Calculated properties

- bare Co(0001), surface Co atom (bonded to 9 Co, and to Zn of the adsorbate; level with the adsorbate-free surface's top heavy atom; one of 3 alike) beside the adsorbed product of the step ZnEt2 → ZnEt* + Et*, coverage 1.19 per nm²: r2SCAN on r2SCAN+rVV10 geometries (remark: the product may have lower forms) Bader effective charge of cobalt in the ground state -0.10 e, Q$_{Bader}$ of Co (final state, incl. core-hole charge) -0.18 e, m$_{spin}$ at the Co site (ground state) 1.77 μ_B, local spin moment of Co in the presence of the core hole 0.46 μ_B